Computed values

## Cu3Al4 [R-3m]
HSE06 results
DOS within ~0.2 eV of E_F: 0.258 states/eV per atom

## NbRuGe [No. 187]
HSE12 results
DOS within ~0.2 eV of E_F: 0.333 states/eV per atom
average band velocity magnitude at E_F: 8.063 10⁵ m/s